Calculated properties

| compound | system | theory | remark | adsorption energy (negative if bound) [eV] | adsorption energy (against half a free H2 molecule) [eV] |
|---|---|---|---|---|---|
| atomic H adsorbed on α-cristobalite SiO2(101) with 4.9 Cl per nm² | at an adsorbate coverage of 0.61 per square nanometre | RPBE-D3//r2SCAN+rVV10 | not checked against measurements | -0.03 | 2.25 |